Relaxed structures from a DFT study of interstitial H in amorphous In-W oxide (In:W = 5:1)

They can include metastable forms and reference structures, such as a clean host or a free molecule. Learned potentials proposed many of the starting structures, and made any amorphous part.

A periodic cell (HIn50O105W10, charge +1), relaxed in r2SCAN:
166
Lattice="13.2757 0 0 0 13.2757 0 0 0 13.2757" pbc="T T T"
In 9.892 11.497 0.014
In 1.226 13.26 0.156
O 3.329 10.483 0.605
In 5.257 4.101 0.788
O 5.86 7.909 0.77
In 0.265 3.124 0.935
O 9.398 5.545 0.895
O 1.055 9.05 1.079
O 10.278 1.267 1.179
O 11.893 6.361 1.238
O 3.996 5.779 1.266
H 12.057 0.788 1.448
O 11.652 9.407 1.415
O 13.018 0.914 1.558
O 3.902 2.552 1.582
O 5.275 12.175 1.607
O 1.152 11.731 1.772
O 7.492 0.939 1.872
W 4.738 7.237 1.937
W 2.21 10.265 2.045
O 9.715 11.609 1.972
W 10.611 5.309 2.175
O 6.518 4.153 2.408
In 12.891 8.023 2.405
O 12.093 4.067 2.494
O 3.415 8.348 2.5
O 1.561 3.471 2.557
O 9.602 3.795 2.779
O 2.087 0.849 2.984
In 7.786 2.649 3.03
W 3.067 2.408 3.226
O 0.869 6.585 3.179
In 10.781 10.255 3.163
In 8.605 12.904 3.159
O 3.33 11.056 3.261
O 5.569 6.68 3.412
In 0.34 13.185 3.413
O 10.459 6.429 3.523
O 1.319 9.388 3.571
In 4.986 12.294 3.713
O 4.449 1.189 3.948
In 0.524 4.685 3.912
O 12.504 11.508 3.927
O 7.007 11.737 3.871
O 3.867 3.917 3.988
In 10.827 2.652 4.053
O 9.065 1.372 4.205
O 9.315 8.909 4.192
O 12.046 1.029 4.332
In 5.775 4.702 4.302
O 11.886 8.724 4.267
In 2.212 7.543 4.415
O 9.735 11.616 4.603
O 6.779 2.964 4.904
O 1.964 2.623 4.986
In 8.009 10.34 5.02
O 12.483 3.698 5.179
In 0.159 10.057 5.205
O 6.381 8.882 5.285
W 10.262 7.677 5.366
In 11.378 12.569 5.471
O 1.597 5.616 5.624
O 9.753 3.565 5.651
O 8.958 6.609 5.714
O 3.802 8.021 5.685
O 5.032 12.435 5.829
In 5.169 1.437 5.891
O 11.668 6.564 5.982
O 0.331 13.202 6
In 0.177 1.983 6.054
O 5.625 5.965 6.056
O 1.001 8.346 6.051
In 8.257 2.496 6.446
W 5.61 7.748 6.389
O 4.709 3.436 6.536
In 2.63 4.005 6.474
O 1.927 10.908 6.596
In 11.163 4.491 6.742
O 12.19 10.923 6.708
O 6.964 0.986 6.834
O 10.165 8.772 6.841
O 7.867 10.726 7.047
O 10.418 0.226 7.053
In 0.326 6.682 7.112
In 3.41 12.28 7.215
In 2.599 9.006 7.33
O 3.744 1.05 7.425
O 7.214 4.271 7.483
O 7.158 7.614 7.532
In 6.731 12.358 7.525
O 11.881 2.412 7.55
O 1.367 2.767 7.677
In 0.408 12.161 7.809
O 4.742 8.397 7.93
W 5.442 4.287 8.024
O 3.667 5.058 8.091
O 12.658 5.09 8.069
In 11.59 9.729 8.332
O 1.967 7.286 8.423
In 8.348 9.185 8.402
O 9.258 2.129 8.531
O 9.937 4.998 8.47
O 4.976 11.704 8.516
W 10.803 1.062 8.595
In 8.036 5.979 8.659
O 12.477 7.88 8.708
O 12.582 0.38 9.011
O 2.09 12.717 8.972
In 2.534 1.574 9.098
O 5.773 5.791 9.122
In 13.114 3.369 9.189
O 2.893 9.8 9.208
O 5.433 3.043 9.293
O 13.034 10.9 9.378
In 11.227 6.349 9.529
In 3.903 6.831 9.503
O 9.336 7.517 9.45
O 9.907 10.185 9.514
O 7.153 12.953 9.56
In 4.938 9.902 9.711
O 10.238 13.029 9.805
O 7.07 9.932 9.952
O 11.355 2.477 10.097
In 9.597 3.578 10.147
O 1.502 3.01 10.322
In 0.89 7.558 10.266
In 5.179 12.986 10.277
O 7.819 4.634 10.403
In 8.513 11.755 10.515
O 3.899 1.233 10.63
O 13.03 5.753 10.571
In 1.964 11.004 10.589
In 12.195 12.305 10.742
O 5.015 8.122 10.79
O 2.539 6.389 10.964
In 5.929 3.888 11.186
O 4.074 11.341 11.221
In 9.879 8.822 11.295
O 10.355 5.297 11.352
O 1.026 9.241 11.403
In 2.01 4.542 11.646
O 11.675 7.888 11.844
O 0.721 12.072 11.863
In 6.606 8.658 12.018
O 11.385 10.806 12.042
O 9.062 2.503 12.062
O 8.348 7.654 12.136
O 8.646 10.354 12.097
O 11.745 0.47 12.231
O 3.952 3.89 12.161
In 8.44 5.633 12.311
O 5.912 12.927 12.324
O 9.025 13.169 12.351
In 12.116 5.789 12.47
In 3.705 1.798 12.655
O 5.94 2.382 12.734
O 6.467 5.183 12.719
W 10.585 1.724 12.794
In 12.822 9.481 12.836
O 5.859 10.324 12.952
In 7.396 0.96 13.094
O 1.618 1.981 13.071
O 11.639 3.158 13.069
O 0.612 4.85 13.115
W 4.766 11.699 13.25
O 3.335 13.055 13.206

A periodic cell (HIn50O105W10, charge +1), relaxed in HSE06:
166
Lattice="13.2757 0 0 0 13.2757 0 0 0 13.2757" pbc="T T T"
In 9.911 11.541 0.021
In 1.27 13.266 0.147
O 3.335 10.47 0.612
In 5.262 4.073 0.797
O 5.81 7.884 0.759
In 0.293 3.141 0.921
O 9.431 5.516 0.897
O 1.048 9.066 1.087
O 10.309 1.227 1.159
O 11.902 6.362 1.226
O 3.99 5.748 1.261
H 12.081 0.791 1.392
O 13.039 0.902 1.519
O 11.663 9.39 1.456
O 3.902 2.537 1.608
O 5.287 12.128 1.614
O 1.182 11.733 1.762
O 7.514 0.946 1.879
W 4.71 7.207 1.93
W 2.21 10.26 2.043
O 9.675 11.577 1.973
W 10.643 5.299 2.176
O 6.516 4.119 2.412
In 12.896 8.015 2.422
O 12.121 4.093 2.489
O 3.397 8.313 2.493
O 1.573 3.477 2.552
O 9.635 3.79 2.798
O 2.062 0.867 3.028
In 7.808 2.65 3.041
W 3.065 2.401 3.232
O 0.858 6.585 3.216
In 10.775 10.255 3.166
O 3.342 11.03 3.248
In 8.607 12.895 3.163
O 5.56 6.655 3.382
In 0.308 13.189 3.373
O 10.485 6.423 3.505
O 1.327 9.394 3.575
In 4.986 12.27 3.728
In 0.538 4.67 3.925
O 12.513 11.51 3.926
O 7.011 11.74 3.888
O 4.426 1.171 3.967
O 3.878 3.887 4
In 10.815 2.641 4.091
O 9.068 1.364 4.189
O 9.323 8.925 4.194
O 12.044 1.023 4.316
In 5.776 4.689 4.292
O 11.883 8.724 4.279
In 2.198 7.549 4.435
O 9.747 11.624 4.605
O 6.789 2.973 4.908
O 1.941 2.665 4.98
In 8.018 10.341 5.018
O 12.473 3.693 5.173
In 0.153 10.055 5.203
O 6.374 8.868 5.291
W 10.273 7.687 5.363
In 11.391 12.567 5.474
O 1.582 5.613 5.646
O 9.758 3.533 5.694
O 8.966 6.629 5.663
O 3.797 8.014 5.689
O 5.024 12.428 5.833
In 5.155 1.429 5.899
In 0.182 1.983 6.043
O 5.625 5.975 6.028
O 11.654 6.56 5.995
O 0.291 13.211 6.026
O 1.001 8.352 6.057
W 5.606 7.743 6.386
In 8.229 2.511 6.47
In 2.623 4.009 6.481
O 4.701 3.43 6.563
O 1.935 10.913 6.603
O 12.197 10.912 6.704
O 6.952 0.983 6.832
In 11.171 4.486 6.751
O 10.156 8.761 6.833
O 7.84 10.719 7.039
O 10.452 0.232 7.063
In 0.31 6.694 7.119
In 3.413 12.275 7.225
In 2.595 9.015 7.327
O 3.74 1.038 7.42
O 11.895 2.415 7.531
O 7.195 4.273 7.497
O 7.146 7.606 7.53
In 6.723 12.358 7.524
O 1.384 2.748 7.664
In 0.402 12.167 7.812
O 4.733 8.393 7.919
W 5.433 4.295 8.033
O 3.668 5.071 8.073
O 12.664 5.089 8.083
In 11.577 9.748 8.334
O 1.95 7.313 8.425
In 8.317 9.188 8.403
O 9.275 2.136 8.532
O 9.931 5.022 8.467
O 4.978 11.704 8.522
W 10.815 1.074 8.595
In 8.023 5.982 8.676
O 12.456 7.901 8.692
O 12.588 0.413 9.015
O 2.087 12.72 8.951
In 2.547 1.555 9.098
In 13.132 3.337 9.148
O 5.76 5.801 9.105
O 2.891 9.815 9.201
O 5.418 3.076 9.312
O 13.001 10.931 9.37
In 11.218 6.368 9.511
In 3.876 6.821 9.478
O 9.313 7.518 9.452
O 9.887 10.173 9.502
O 7.155 12.9 9.564
In 4.934 9.891 9.695
O 10.253 13.045 9.79
O 7.047 9.877 9.967
O 11.365 2.517 10.054
In 9.608 3.6 10.141
O 1.519 3.025 10.29
In 0.894 7.586 10.267
In 5.195 12.949 10.3
O 7.819 4.635 10.407
In 8.559 11.767 10.508
O 3.919 1.203 10.619
O 12.987 5.864 10.584
In 1.977 11.001 10.593
In 12.241 12.351 10.748
O 4.943 8.114 10.777
O 2.519 6.364 10.93
In 5.956 3.86 11.206
O 4.086 11.321 11.23
In 9.792 8.78 11.277
O 10.344 5.319 11.352
O 0.979 9.267 11.405
In 2.036 4.527 11.639
O 0.804 12.192 11.782
O 11.588 7.941 11.889
In 6.505 8.592 12.018
O 9.089 2.528 12.055
O 8.264 7.637 12.124
O 8.727 10.389 12.072
O 11.493 10.95 12.148
O 11.751 0.556 12.17
O 3.969 3.869 12.164
In 8.446 5.626 12.333
O 5.921 12.897 12.344
O 9.022 13.188 12.351
In 12.101 5.822 12.465
In 3.724 1.78 12.635
O 5.947 2.354 12.735
O 6.49 5.135 12.738
W 10.592 1.751 12.798
In 12.775 9.469 12.855
O 5.863 10.302 12.95
In 7.391 0.932 13.117
O 1.654 1.985 13.08
O 11.637 3.171 13.108
O 0.599 4.833 13.056
O 3.373 13.05 13.222
W 4.78 11.671 13.264

A periodic cell (HIn50O105W10, charge -1), relaxed in r2SCAN:
166
Lattice="13.2757 0 0 0 13.2757 0 0 0 13.2757" pbc="T T T"
W 4.768 11.694 0.002
In 1.353 0.264 0.077
In 10.034 11.525 0.193
O 3.298 10.524 0.607
In 5.335 4.189 0.792
O 5.843 7.982 0.803
O 9.352 5.564 0.925
In 0.348 3.21 0.965
O 1.016 9.067 1.074
O 13.101 1.195 1.155
O 11.85 6.392 1.249
O 10.216 1.337 1.312
O 4.015 5.828 1.267
H 11.552 12.217 1.267
O 11.58 9.423 1.424
O 5.284 12.101 1.648
O 4.031 2.706 1.66
O 1.075 11.771 1.668
O 7.423 0.928 1.924
W 4.737 7.28 1.97
W 2.12 10.355 2.022
O 9.239 11.28 2.039
W 10.581 5.33 2.193
O 6.575 4.204 2.434
In 12.833 8.069 2.415
O 2.149 0.923 2.542
O 12.083 4.14 2.541
In 12.622 13.03 2.518
O 1.591 3.562 2.627
O 3.4 8.364 2.554
O 9.597 3.795 2.789
In 7.781 2.645 3.048
W 3.003 2.304 3.175
O 0.842 6.652 3.159
In 10.637 10.201 3.197
O 3.246 11.107 3.247
In 8.531 12.862 3.193
O 5.587 6.706 3.421
O 10.396 6.441 3.542
O 1.263 9.439 3.545
In 4.933 12.257 3.749
In 0.458 4.774 3.894
O 12.357 11.439 3.885
O 4.411 1.12 3.954
In 10.823 2.615 4.021
O 6.942 11.748 3.99
O 12.001 0.948 4.142
O 9.033 1.351 4.219
O 3.784 3.998 4.215
In 5.709 4.675 4.289
O 11.832 8.697 4.287
O 9.253 8.869 4.298
In 2.205 7.587 4.39
O 9.692 11.635 4.666
O 2.045 2.354 4.907
O 6.764 2.943 4.915
O 12.524 3.629 5.147
In 7.98 10.345 5.085
In 0.131 10.096 5.191
O 6.358 8.876 5.332
W 10.265 7.648 5.428
In 11.405 12.57 5.478
O 9.781 3.533 5.645
O 1.57 5.617 5.597
O 3.789 8.007 5.709
O 8.991 6.549 5.819
In 5.19 1.364 5.874
O 5.012 12.372 5.868
In 0.241 1.919 5.953
O 11.701 6.522 5.958
O 0.997 8.361 6.031
O 5.647 5.954 6.067
O 0.117 13.191 6.133
In 2.745 3.979 6.218
In 8.264 2.48 6.437
W 5.595 7.727 6.426
O 4.767 3.314 6.624
O 1.906 10.918 6.6
In 11.204 4.448 6.731
O 12.184 10.873 6.734
O 6.995 0.944 6.834
O 10.196 8.721 6.901
O 10.425 0.245 7.064
In 0.354 6.685 7.108
O 7.86 10.683 7.123
In 2.582 9.011 7.334
In 3.43 12.221 7.282
O 3.828 0.981 7.458
O 11.933 2.391 7.481
O 1.47 2.785 7.529
O 7.23 4.267 7.505
O 7.139 7.604 7.578
In 6.775 12.349 7.592
In 0.396 12.155 7.858
W 5.446 4.262 8.042
O 3.717 5.081 7.991
O 4.717 8.362 7.971
O 12.688 5.1 8.051
O 1.973 7.307 8.448
In 11.594 9.734 8.384
O 9.287 2.151 8.547
O 9.98 4.994 8.461
In 8.316 9.169 8.507
W 10.846 1.094 8.592
In 8.075 5.953 8.628
O 5.028 11.682 8.571
O 12.499 7.888 8.715
O 2.1 12.743 8.971
O 12.605 0.42 9.054
In 2.618 1.597 9.052
In 13.208 3.348 9.052
O 5.781 5.737 9.232
O 2.888 9.905 9.165
O 5.439 3.034 9.326
O 13.025 10.93 9.435
In 11.237 6.361 9.525
In 3.892 6.761 9.518
O 9.331 7.497 9.483
O 9.9 10.184 9.554
O 7.207 12.903 9.632
In 4.907 9.874 9.753
O 10.272 13.067 9.819
O 11.441 2.56 9.995
O 7.024 9.825 10.067
O 1.571 3.026 10.205
In 9.668 3.582 10.181
In 0.909 7.525 10.312
In 5.219 12.969 10.322
O 7.891 4.637 10.411
O 3.941 1.221 10.637
O 12.996 5.785 10.58
In 1.954 11.05 10.605
In 8.633 11.842 10.657
In 12.232 12.39 10.798
O 2.508 6.252 10.938
O 4.901 8.102 10.852
In 5.993 4 11.163
O 4.062 11.353 11.252
O 10.372 5.324 11.365
In 9.889 8.87 11.359
O 1.048 9.258 11.405
In 2.059 4.384 11.72
O 0.811 12.27 11.828
O 11.674 7.911 11.88
In 6.56 8.62 12.013
O 9.173 2.516 12.114
O 4.087 3.955 12.14
O 11.45 10.861 12.053
O 11.704 0.627 12.173
O 8.349 7.703 12.174
O 8.758 10.423 12.181
In 8.491 5.685 12.306
O 5.917 12.963 12.382
In 12.128 5.782 12.492
O 9.069 13.149 12.469
In 3.932 1.846 12.663
O 6.08 2.451 12.731
O 6.515 5.289 12.719
In 12.816 9.491 12.839
O 1.866 2.302 12.935
O 5.86 10.339 12.923
W 10.664 1.83 12.967
In 7.455 0.956 13.145
O 0.655 4.93 13.136
O 11.62 3.348 13.169
O 3.411 13.147 13.245

A periodic cell (HIn50O105W10, charge -1), relaxed in HSE06:
166
Lattice="13.2757 0 0 0 13.2757 0 0 0 13.2757" pbc="T T T"
W 4.759 11.648 0.013
In 1.382 0.26 0.08
In 10.042 11.567 0.182
O 3.284 10.51 0.614
In 5.333 4.152 0.806
O 5.792 7.944 0.781
O 9.39 5.524 0.921
In 0.368 3.201 0.957
O 0.994 9.093 1.082
O 13.173 1.186 1.182
O 11.859 6.391 1.227
O 10.19 1.373 1.273
O 4.009 5.789 1.268
H 11.562 12.242 1.302
O 11.577 9.414 1.446
O 5.281 12.059 1.643
O 4.033 2.698 1.692
O 1.096 11.774 1.697
O 7.424 0.924 1.959
W 4.715 7.242 1.962
W 2.111 10.354 2.036
O 9.273 11.328 2.03
W 10.612 5.319 2.191
O 6.572 4.169 2.439
In 12.828 8.06 2.411
O 12.11 4.162 2.53
In 12.62 13.042 2.529
O 2.177 0.922 2.6
O 1.603 3.559 2.626
O 3.386 8.314 2.556
O 9.629 3.803 2.829
In 7.805 2.649 3.062
W 3.014 2.31 3.193
O 0.82 6.658 3.193
In 10.643 10.218 3.189
O 3.267 11.084 3.233
In 8.529 12.859 3.219
O 5.594 6.679 3.388
O 10.429 6.447 3.511
O 1.274 9.448 3.556
In 4.936 12.254 3.756
In 0.475 4.761 3.898
O 12.358 11.441 3.897
O 4.42 1.116 3.98
O 6.941 11.734 3.989
O 11.979 0.94 4.141
In 10.814 2.609 4.07
O 9.035 1.351 4.217
O 3.804 3.984 4.24
In 5.72 4.665 4.285
O 11.835 8.698 4.284
O 9.269 8.895 4.279
In 2.195 7.59 4.399
O 9.691 11.641 4.672
O 2.04 2.384 4.913
O 6.786 2.961 4.924
O 12.522 3.624 5.141
In 7.982 10.334 5.077
In 0.114 10.083 5.189
O 6.346 8.863 5.325
W 10.282 7.665 5.408
In 11.408 12.568 5.482
O 1.565 5.606 5.605
O 9.794 3.504 5.699
O 8.999 6.581 5.746
O 3.783 8.003 5.708
In 5.181 1.364 5.892
O 5.013 12.37 5.872
In 0.257 1.928 5.958
O 5.644 5.969 6.042
O 11.692 6.519 5.96
O 0.997 8.363 6.032
O 0.104 13.209 6.146
In 2.756 3.984 6.227
W 5.591 7.726 6.419
In 8.242 2.496 6.459
O 1.917 10.92 6.608
O 4.777 3.314 6.654
In 11.215 4.462 6.74
O 12.194 10.872 6.735
O 6.989 0.942 6.837
O 10.204 8.717 6.876
O 10.466 0.256 7.082
In 0.34 6.693 7.105
O 7.828 10.676 7.107
In 2.577 9.013 7.327
In 3.431 12.219 7.282
O 3.813 0.972 7.448
O 11.954 2.403 7.473
O 1.485 2.781 7.528
O 7.227 4.276 7.514
O 7.134 7.606 7.559
In 6.752 12.341 7.578
In 0.395 12.163 7.856
O 3.723 5.076 7.985
O 4.707 8.36 7.953
W 5.457 4.274 8.055
O 12.699 5.104 8.057
O 1.956 7.319 8.441
In 11.579 9.759 8.389
O 9.316 2.164 8.55
O 9.977 5.044 8.458
In 8.27 9.186 8.513
W 10.879 1.128 8.585
In 8.059 5.973 8.646
O 5.019 11.669 8.572
O 12.477 7.914 8.698
In 13.238 3.349 9.032
O 2.097 12.74 8.956
O 12.625 0.458 9.058
In 2.627 1.573 9.056
O 5.778 5.77 9.18
O 2.862 9.898 9.163
O 5.455 3.07 9.349
O 12.996 10.969 9.431
In 11.22 6.407 9.522
In 3.861 6.733 9.492
O 9.304 7.521 9.487
O 9.87 10.192 9.531
O 7.207 12.83 9.623
In 4.872 9.843 9.735
O 10.312 13.108 9.819
O 11.459 2.609 9.962
O 6.954 9.71 10.071
O 1.592 3.02 10.191
In 9.683 3.62 10.162
In 0.918 7.538 10.306
In 5.234 12.909 10.34
O 7.889 4.656 10.409
O 3.984 1.189 10.61
O 12.955 5.875 10.589
In 1.947 11.037 10.607
In 8.716 11.915 10.642
O 4.801 8.075 10.844
In 12.276 12.446 10.81
O 2.481 6.209 10.899
In 6.045 3.93 11.2
In 9.798 8.852 11.34
O 4.056 11.322 11.257
O 10.36 5.351 11.363
O 1.001 9.262 11.401
In 2.091 4.355 11.72
O 0.866 12.331 11.787
O 11.585 7.957 11.896
In 6.456 8.553 11.989
O 9.191 2.556 12.06
O 4.116 3.921 12.142
O 8.809 10.483 12.134
O 11.516 10.969 12.112
O 11.707 0.677 12.172
O 8.268 7.699 12.171
In 8.495 5.69 12.326
O 5.92 12.907 12.392
In 12.118 5.791 12.485
O 9.065 13.192 12.469
In 3.942 1.813 12.627
O 6.081 2.394 12.744
O 6.546 5.215 12.744
In 12.767 9.485 12.841
W 10.642 1.863 12.94
O 1.899 2.288 12.931
O 5.835 10.296 12.925
O 0.642 4.885 13.083
In 7.419 0.889 13.199
O 11.617 3.351 13.179
O 3.432 13.133 13.248

A periodic cell (HIn50O105W10, charge +1), relaxed in r2SCAN:
166
Lattice="13.2757 0 0 0 13.2757 0 0 0 13.2757" pbc="T T T"
In 1.267 0.139 0.03
O 11.507 3.188 0.119
In 9.87 11.376 0.102
O 3.335 10.449 0.571
O 5.814 7.909 0.727
In 5.245 4.118 0.774
In 0.297 3.068 0.989
O 9.336 5.621 0.964
O 1.04 9.045 1.052
O 13.037 0.996 1.24
O 3.955 5.779 1.25
O 11.875 6.373 1.25
O 10.194 0.998 1.423
O 11.629 9.438 1.419
O 3.93 2.575 1.633
O 5.295 12.098 1.6
O 1.138 11.736 1.661
O 7.432 0.917 1.901
W 4.709 7.238 1.909
W 2.182 10.298 2.004
O 9.476 11.396 2.028
W 10.595 5.342 2.191
O 6.526 4.197 2.373
In 12.882 8.068 2.415
O 3.4 8.354 2.494
O 1.56 3.502 2.612
O 12.08 4.133 2.612
O 9.603 3.767 2.725
O 2.015 0.874 2.946
In 7.774 2.666 2.955
In 0.112 13.262 3.007
W 3.037 2.36 3.244
O 0.864 6.629 3.163
In 10.776 10.264 3.204
O 3.308 11.081 3.213
In 8.633 12.925 3.156
O 5.556 6.689 3.375
O 10.419 6.447 3.541
O 1.304 9.422 3.531
In 4.994 12.268 3.706
O 4.421 1.132 3.944
In 0.491 4.749 3.916
O 12.515 11.559 3.872
O 7.023 11.787 3.922
In 10.863 2.682 4.015
O 3.824 3.914 4.083
O 9.039 1.414 4.233
O 9.313 8.915 4.245
O 12.083 1.064 4.281
In 5.737 4.698 4.253
O 11.893 8.752 4.283
In 2.24 7.574 4.373
O 9.769 11.669 4.628
O 6.736 2.936 4.82
O 2.026 2.519 5.005
In 8.025 10.373 5.033
O 12.524 3.696 5.233
In 0.203 10.123 5.182
O 6.419 8.869 5.317
W 10.262 7.679 5.392
In 11.45 12.595 5.471
O 9.788 3.559 5.646
O 1.62 5.637 5.593
O 3.829 8.014 5.668
O 8.989 6.58 5.765
O 5.049 12.399 5.836
In 5.164 1.381 5.878
In 0.234 1.985 6.027
O 5.653 5.941 6.016
O 11.693 6.568 5.953
O 1.035 8.375 6.008
In 8.262 2.406 6.207
O 0.163 13.24 6.165
In 2.725 4.025 6.353
W 5.637 7.715 6.394
O 4.765 3.365 6.562
O 1.923 10.919 6.57
In 11.165 4.505 6.749
O 12.203 10.894 6.699
O 6.981 0.992 6.853
O 10.169 8.748 6.878
O 10.344 0.263 7.014
In 0.349 6.731 7.066
O 7.896 10.707 7.069
In 3.434 12.233 7.239
In 2.627 8.992 7.299
O 3.766 1.003 7.419
O 7.266 4.226 7.466
In 6.768 12.347 7.532
O 11.889 2.444 7.616
O 1.442 2.816 7.62
O 7.167 7.546 7.553
O 4.747 8.345 7.931
In 0.419 12.131 7.857
W 5.506 4.225 8.024
O 3.738 5.045 8.028
O 12.681 5.159 8.015
In 11.595 9.726 8.333
O 1.986 7.284 8.417
In 8.328 9.144 8.419
W 10.873 1.054 8.518
O 10 4.919 8.547
O 5.022 11.675 8.519
In 8.077 5.894 8.676
O 12.5 7.884 8.704
O 9.402 2.095 8.825
O 2.111 12.714 8.97
O 12.6 0.414 9.053
In 2.589 1.562 9.078
In 0.044 3.55 9.096
O 2.889 9.873 9.131
O 5.811 5.705 9.181
O 5.486 2.985 9.293
O 13.01 10.9 9.407
In 11.24 6.357 9.522
In 3.891 6.721 9.496
O 9.348 7.461 9.452
O 9.903 10.139 9.52
O 7.206 12.885 9.576
In 4.915 9.848 9.687
O 10.325 12.982 9.778
O 7.025 9.784 9.976
O 11.647 2.659 10.194
O 1.581 2.993 10.284
In 9.686 3.549 10.332
In 0.915 7.511 10.269
In 5.221 12.934 10.281
O 7.88 4.574 10.455
In 8.643 11.793 10.537
O 3.953 1.195 10.615
O 12.993 5.732 10.555
In 1.967 11.003 10.582
O 4.884 8.076 10.798
In 12.184 12.328 10.772
H 11.982 2.12 10.936
O 2.49 6.225 10.923
In 5.975 3.886 11.174
O 4.073 11.31 11.216
In 9.838 8.762 11.274
O 10.356 5.279 11.442
O 1.031 9.227 11.383
In 2.052 4.389 11.766
O 11.661 7.894 11.845
O 0.76 12.181 11.778
In 6.537 8.593 11.953
O 11.727 0.723 12.085
O 8.304 7.636 12.123
O 8.687 10.333 12.056
O 11.444 10.899 12.139
O 4.04 3.87 12.161
O 9.158 2.443 12.263
O 5.902 12.921 12.333
In 8.427 5.632 12.369
O 9.07 13.097 12.439
In 12.13 5.803 12.487
In 3.857 1.754 12.65
O 6.022 2.375 12.74
O 6.452 5.208 12.711
In 12.82 9.479 12.827
O 5.881 10.304 12.903
O 1.782 2.165 12.969
In 7.416 0.892 13.118
W 10.6 1.662 13.125
O 0.559 4.787 13.123
W 4.767 11.647 13.242
O 3.356 13.056 13.221

A periodic cell (HIn50O105W10, charge +1), relaxed in HSE06:
166
Lattice="13.2757 0 0 0 13.2757 0 0 0 13.2757" pbc="T T T"
In 1.323 0.128 0.048
In 9.902 11.462 0.105
O 11.515 3.201 0.171
O 3.336 10.443 0.581
O 5.749 7.876 0.7
In 5.226 4.094 0.764
In 0.336 3.055 0.963
O 9.354 5.606 0.97
O 1.032 9.061 1.062
O 13.098 0.986 1.231
O 3.926 5.749 1.232
O 11.885 6.355 1.251
O 10.215 0.997 1.381
O 11.637 9.412 1.466
O 5.309 12.05 1.603
O 3.914 2.572 1.663
O 1.171 11.731 1.68
O 7.461 0.921 1.899
W 4.666 7.206 1.888
W 2.185 10.286 2.011
O 9.504 11.428 2.026
W 10.605 5.345 2.201
O 6.5 4.162 2.356
In 12.888 8.065 2.437
O 3.372 8.319 2.484
O 1.549 3.491 2.615
O 12.067 4.154 2.654
O 9.606 3.782 2.757
In 7.787 2.675 2.939
O 2.005 0.877 2.981
In 0.099 13.265 3.002
O 0.85 6.629 3.196
In 10.773 10.268 3.207
O 3.327 11.043 3.208
In 8.626 12.918 3.17
W 3.032 2.348 3.254
O 5.536 6.661 3.328
O 10.427 6.465 3.523
O 1.307 9.425 3.541
In 4.992 12.243 3.715
In 0.495 4.737 3.924
O 12.519 11.565 3.879
O 7.023 11.778 3.929
O 4.408 1.116 3.956
In 10.866 2.691 4.037
O 3.822 3.892 4.1
O 9.035 1.417 4.218
In 5.725 4.686 4.227
O 9.322 8.936 4.245
O 12.072 1.06 4.271
O 11.889 8.755 4.301
In 2.225 7.574 4.393
O 9.769 11.678 4.634
O 6.744 2.951 4.796
O 2.018 2.532 5.001
In 8.025 10.364 5.03
O 12.531 3.689 5.248
In 0.194 10.118 5.187
O 6.401 8.852 5.31
W 10.272 7.693 5.39
In 11.45 12.595 5.474
O 1.605 5.624 5.608
O 9.813 3.512 5.697
O 8.992 6.61 5.718
O 3.817 8.01 5.668
O 5.038 12.384 5.835
In 5.143 1.365 5.885
In 0.244 1.98 6.016
O 5.647 5.956 5.972
O 11.676 6.557 5.97
O 1.028 8.373 6.015
In 8.245 2.386 6.152
O 0.133 13.25 6.185
In 2.729 4.022 6.345
W 5.631 7.709 6.384
O 4.768 3.349 6.582
O 1.923 10.917 6.573
O 12.207 10.893 6.701
O 6.978 0.973 6.819
In 11.179 4.507 6.767
O 10.167 8.742 6.869
O 10.378 0.271 7.042
In 0.333 6.734 7.075
O 7.857 10.687 7.059
In 3.435 12.215 7.245
In 2.619 8.99 7.294
O 3.763 0.979 7.412
O 7.252 4.24 7.466
O 7.15 7.539 7.541
In 6.755 12.337 7.521
O 11.904 2.452 7.621
O 1.463 2.79 7.6
O 4.732 8.337 7.912
In 0.415 12.132 7.859
W 5.51 4.224 8.026
O 3.745 5.045 8
O 12.696 5.154 8.046
In 11.576 9.751 8.342
O 1.966 7.3 8.42
In 8.286 9.146 8.429
W 10.906 1.07 8.528
O 10.001 4.952 8.548
O 5.024 11.66 8.519
In 8.065 5.898 8.685
O 12.478 7.91 8.686
O 9.447 2.087 8.878
O 2.11 12.709 8.945
O 12.628 0.458 9.062
In 2.607 1.534 9.073
In 0.07 3.504 9.053
O 2.874 9.883 9.12
O 5.795 5.707 9.163
O 5.495 3.006 9.303
O 12.974 10.939 9.408
In 11.233 6.391 9.511
In 3.857 6.69 9.468
O 9.322 7.463 9.457
O 9.87 10.134 9.499
O 7.216 12.813 9.565
In 4.892 9.816 9.665
O 10.387 12.986 9.783
O 6.97 9.666 9.996
O 11.678 2.722 10.197
O 1.616 3.002 10.246
In 9.706 3.588 10.332
In 0.924 7.544 10.274
In 5.247 12.875 10.298
O 7.885 4.589 10.454
In 8.728 11.855 10.53
O 3.991 1.152 10.583
O 12.953 5.862 10.588
In 1.98 10.997 10.589
O 4.784 8.052 10.786
In 12.249 12.387 10.798
H 11.987 2.168 10.938
O 2.464 6.199 10.89
In 6.006 3.861 11.184
O 4.085 11.28 11.221
In 9.749 8.741 11.267
O 0.985 9.254 11.388
O 10.344 5.308 11.456
O 0.854 12.29 11.71
In 2.067 4.376 11.75
O 11.571 7.959 11.901
In 6.427 8.519 11.933
O 8.785 10.407 12.028
O 11.73 0.811 12.055
O 4.053 3.85 12.148
O 8.223 7.637 12.128
O 9.174 2.498 12.259
O 11.575 11.072 12.282
O 5.924 12.874 12.344
In 8.428 5.642 12.391
O 9.069 13.149 12.42
In 12.117 5.835 12.494
In 3.87 1.731 12.597
O 6.016 2.342 12.727
O 6.469 5.161 12.722
In 12.776 9.478 12.854
O 5.877 10.267 12.903
O 1.821 2.15 12.955
In 7.403 0.871 13.132
W 10.6 1.708 13.111
O 0.541 4.747 13.065
O 3.404 13.05 13.228
W 4.784 11.611 13.253
